- Fe3CoNi (space group P4mm), (110) surface, 5.2 Å film: HISS work function 4.12 eV
- Li4Sr3Si2N6 (space group #12), neutral missing Sr atom (VSr) (16-fold site), 45-atom cell, from the pure elements: PBEsol (remark: doubtful) defect formation energy 3.90 eV
- fergusonite yttrium tantalate (space group #15), Re replacing Ta (ReTa), 1 in 4: HSE06 lattice constant a 6.931 Å, lattice constant b 10.95 Å, lattice constant c 5.034 Å, mean distance from the doped site to its 4 nearest neighbours 1.885 Å, change in volume per atom -0.447 %
- In3AsSb2 (space group #1): mBEEF density of states within about 0.4 eV of the Fermi level 0.400 states/eV per atom
- CdZn7S6Se2 (space group Cm), Sb substituting for S (site 1 of 6), 1 in 12: LDA (remark: doubtful) net spin moment of the cell 0.334 μB, largest spin moment on one atom 0.144 μB
- BaPtSi3 (space group #107), neutral missing Si atom (VSi) (5-fold site), 25-atom cell: r2SCAN+rVV10 density of states within about 0.4 eV of the Fermi level 0.312 states/eV per atom
- BaMgPt2Al (space group #119), (100) surface, 4.3 Å film: LDA (remark: doubtful) density of states within about 0.2 eV of the Fermi level 0.516 states/eV per atom
- Y6BS5 (space group C2/m): HSE06 (remark: doubtful: it includes the strain energy of another functional's geometry) energy of formation -2.01 eV/atom
- Ti6TaIn5 (space group #65), (010) surface, 13.1 Å film: r2SCAN+D3(BJ) surface energy 1.66 J/m2
- Sb4Te4SeS3 (space group #1): PBEsol energy of formation -0.13 eV/atom
- TaRu3B (space group #221), neutral missing B atom (VB), 35-atom cell, from the pure elements: HSE06 (remark: doubtful: it includes the strain energy of another functional's geometry) defect formation energy 0.42 eV
- pentamolybdenum trisilicide (space group #15), Au replacing Mo (AuMo) (6-fold site), 1 in 20: vdW-DF2 (remark: doubtful: it includes the strain energy of another functional's geometry) substitution energy 2.55 eV
- magnesium orthosilicate (space group #227), Mo replacing Mg (MoMg), 1 in 16: HSE06 substitution energy 4.67 eV
- Pt2GeBi (space group #57), (100) surface, 7.8 Å film: r²SCAN density of states within about 0.2 eV of the Fermi level 0.527 states/eV per atom
- NaMgIrH6 (space group #216), Sn replacing Ir (SnIr), 1 in 4: HSE06 theoretical widest gap near the Fermi level 2.599 eV, theoretical gap between filled and empty levels 0.000 eV
- IrCo11 (space group #187): MACE-MPA-0 (machine-learned potential) elastic constant C44 77.73 GPa, Poisson's ratio (Hill average) 0.298
- CaSc2MoO6 (space group #146): PBEsol largest spin moment on one atom 1.153 μB
- inverse perovskite Ba3SiO, neutral Cu at an interstitial site (Cu_i), 40-atom cell, from the pure elements: r2SCAN+D3(BJ)-ATM (remark: doubtful: a label or description may not fit the structure that was computed) defect formation energy 1.00 eV
- In4TeSe2S (space group #6), neutral O at an interstitial site (O_i), 32-atom cell: r2SCAN+D3(BJ) largest shift of a host atom 0.515 Å
- Li2OsCl6 (space group #148), two-dimensional crystal, 1 layer: HSE06 (remark: doubtful) theoretical band gap 1.40 eV
- Ag3Sn, (0001) film, about 7 Å thick, with Bi for the outermost Sn: r2SCAN+rVV10 (remark: doubtful) work function 4.39 eV
- MgNiIn5 (space group #123), neutral missing Ni atom (VNi), 28-atom cell, from the pure elements: PBEsol defect formation energy 0.44 eV
- ScInGe2O7 (space group C2), neutral In interstitial, 33-atom cell, from the pure elements: r²SCAN defect formation energy 4.02 eV
- FeCo2Al3 (space group #123), (101) surface, 10.7 Å film: HSE06 work function 4.38 eV
- PdAu6 (space group #123), Hg replacing Au (HgAu) (10-fold site), 1 in 24: r²SCAN lattice constant a 4.003 Å, lattice constant c 8.097 Å, mean distance from the doped site to its 10 nearest neighbours 2.882 Å, change in volume per atom 0.518 %
- UV2O6 (space group #162), neutral Kr at an interstitial site (Kr_i), 27-atom cell, from the pure elements: PBEsol defect formation energy 6.31 eV
- BeZnS2 (space group Cm), (010) surface, 5.4 Å film: HSE06 electron affinity 3.47 eV
- Ti2AlO (space group P63/mmc), neutral O vacancy, 32-atom cell: SCAN+rVV10 density of states within about 0.4 eV of the Fermi level 0.606 states/eV per atom
- Fr2NaAsBr6 (space group Fm-3m), (110) surface, 15.6 Å film: HSE12 theoretical band gap 3.67 eV
- MgCd2SeTe2 (space group #44), Ga replacing Cd (GaCd) (next to 2 Se and 2 Te), 1 in 10: PBEsol substitution energy 0.94 eV
- BiSbSSe2 (space group #10): MS1 (remark: doubtful: the gap is so narrow that the bands may be inverted) mean electron mass 0.14 m_e
- Sn2Si5C (space group I-4): HSE06 energy of formation 0.22 eV/atom